Computed values

| Formula | Symmetry | Functional | Formation energy [eV atom⁻¹] |
|---|---|---|---|
| SrMgSnSe4 | No. 43 | r2SCAN+rVV10 | -1.29 |
| LiScTiO4 | Imma | r2SCAN | -3.28 |